compound & space group & case & functional & remark & result \\
\hline
α-cristobalite SiO2(101) at a hydroxyl coverage of 4.9 nm⁻² (one OH per silanol Si) & - & reaction O-H* + SiMe4 → O-SiMe3* + CH4 (first ligand exchange), slab area 1.63 nm² per cell & HSE06-D3(BJ)//r²SCAN+rVV10 & r2SCAN+rVV10 missed its lab check on barriers & Ea (from the adsorbed state) 1.91 eV; energy of the transition state with respect to the infinitely separated reactants 1.42 eV; ΔE‡_rev (adsorbed products → TS) 3.23 eV; overall barrier height including desorption, max(Ej − Ei) over all states i and later states j 1.91 eV \\
amorphous In-Ga-Zn-O (In:Ga:Zn = 3:1:2) & - & O atom (bonded to 1 In, 1 Ga and 1 Zn; 2.73 Å from the defect) at an O vacancy with one H 2.1 Å away (charge -1; as H on metal; the missing O was bonded to 3 In; the metals nearest to the vacant site are In at 1.8 Å, In at 2.1 Å, In at 2.5 Å, In at 3.7 Å and In at 3.7 Å) & DFT-r2SCAN & not checked against measurements; a learned potential made the glass; the structure isn't a minimum in HSE06; it may ionize in a larger cell; metals trap two of the electrons, and in HSE06 such forms are almost never as stable as charge +1; without the cell's charged background, about 0.2 eV higher per unit of positive charge; with the core hole its sign may differ & ΔEB(O 1s, initial state) with respect to the pristine-film O average -0.23 eV; initial-state O 1s core-level binding energy shift relative to the same atom in the defect-free structure 0.11 eV \\
monoclinic HfO2 & P21/c & C on O's site next to interstitial Li, charge 0, spin 1/2, on the O site with 4 Hf at a mean 2.20 Å, about C1 symmetry, nucleus: Hf with 6 O at 2.03 to 2.25 Å and 1 C at 2.31 Å, 2.31 Å from the atom with the most spin & r²SCAN on HSE06 geometries & the isotropic part lacks core polarization & ¹⁷⁷Hf isotropic hyperfine parameter a_iso 120 MHz; ¹⁷⁷Hf anisotropic hyperfine parameter b (A∥ = a + 2b) 17.3 MHz \\
wurtzite GaN & P63mc & Fe on Ga's site next to Ge on Ga's site, in its lowest form at each charge & DFT-r2SCAN & not checked against measurements & lowest principal value of the force dipole tensor at defect charge q = +1, Fermi level at the top of the valence band (positive when it dilates the crystal) -1.5 eV; middle principal elastic dipole moment at charge +1, Fermi level at VBM (sign convention: positive expands the crystal) 1.4 eV; largest elastic dipole eigenvalue at charge +1, Fermi energy at the valence-band maximum (positive if the lattice expands) 1.6 eV \\
non-crystalline MgSiO3 & - & reaction Mg-O + H2 → Mg-H + H-O of one molecule with one Mg-O bond, for one 1.91 Å bond chosen for a low-energy transition state, attacked Mg bonded to 5 O, leaving O bonded to 1 Si and 2 Mg at 88° and 170° to that bond & transition-state theory on r²SCAN+rVV10 & not checked against measurements; a learned potential made the glass; other bonds change too; may be several orders of magnitude too high; the search is unsure in glasses with a metal; rough, as the saddle's unstable mode wasn't resolved; the attacked bond doesn't fully break; no tunnelling or back reaction & base-10 logarithm of the unimolecular rate constant in s⁻¹ for reaction of the pre-reactive complex at 25 °C -11.6; log10(r/s⁻¹) for the per-bond rate r at 25 °C and an equilibrium gas pressure of 1 bar -15.6 \\
aqueous Sn(OH)-OSnOH + H2O2 reaction (Sn–O cleaved, etchant O–O bond preserved, SnO cluster model) & - & 3 extra explicit H2O, [etchant] = 1 M, incoming ligand coordinates to the metal first & ωB97M-V/C-PCM//B3LYP-D4 & this method missed its lab check; the change with temperature is unreliable; the metal has fewer neighbors than in many solids, so may react far more easily than its film; the metal may hold too few waters; ωB97M-V's barriers on metals are below measured ones; forms with a further bridge, which can be much lower, were left out & log10 of the per-bond transition state theory rate in s⁻¹ at 80 °C in 1 M etchant 7.2 \\
bare Si(111)-(2×2) with adatoms and rest atoms & - & etch step SF6(g) → 2 F (each on 1 Si) + SF4 (near the surface, with no covalent bond to it), with the surface's Si-Si parted (SF6 breaking its S-F bond), 1.54 nm^2 surface supercell & r²SCAN+rVV10 & not checked against measurements & intrinsic activation energy (relative to the adsorbed reactant) 0.64 eV; ETS relative to the separated reactants 0.37 eV; reverse reaction barrier 4.68 eV; overall barrier (largest rise from any state to a later one) 0.64 eV \\
amorphous oxide of In and Zn in the atomic ratio 1:5 & - & O atom (bonded to 3 Zn; to 4 Zn without the defect; 2.99 Å from the defect) at an O vacancy holding one H (charge -1; as H on metal; the missing O was bonded to 4 Zn; nearest metals Zn at 1.9 Å, Zn at 1.9 Å, Zn at 2.0 Å, Zn at 2.5 Å and In at 3.0 Å) & LAK on r²SCAN geometries & such values missed their lab check; a learned potential made the glass; it may ionize in a larger cell; metals trap two of the electrons, and in HSE06 such forms are almost never as stable as charge +1 & C_Q (e²qQ/h) of ¹⁷O 1.77 MHz \\
hexagonal lanthanum sesquioxide & P-3m1 & Si at the La position, q = -1, point group Cs & PBEsol at r²SCAN's lattice & the structure may be metastable in r2SCAN & average distance between the defect Si atom and 2 neighboring O atoms 1.746 angstrom \\
the reaction CH2CH* → CH2* + CH* on Si-terminated HfSi(210) (axes b < c < a) & - & - & r²SCAN+rVV10//rev-vdW-DF2 & not checked against measurements & energy change of the surface reaction, each species adsorbed on its own -0.07 eV \\
α-Al2O3 & R-3c & Y on Al's site next to a vacancy of O, charge +1, spin 1/2, about C1 symmetry, nucleus: Y with 9 O at 2.07 to 3.04 Å, part of the defect, 3.06 Å from the atom with the most spin & DFT-HSE06 & - & net spin within the atom's Voronoi cell 0.237 electrons; s-orbital spin population in the atom's PAW sphere 0.028 electrons; net p-electron spin within the atom's projector augmented-wave sphere 0.083 electrons; Nd↑ − Nd↓ in the atom's PAW sphere 0.114 electrons; f component of the site's PAW-sphere spin magnetisation 0.005 electrons \\
Ta2C & P-3m1 & Os migration by the interstitial mechanism & DFT-r2SCAN & - & QTAIM (Bader) net atomic charge of Os at the saddle point -1.20 e; local magnetic moment on Os in the transition state 0 Bohr magnetons; transition-state relaxation volume 23.9 Å^3; minimum Os-C distance at the transition state 2.08 angstrom; minimum Os-Ta distance at the transition state 2.22 angstrom \\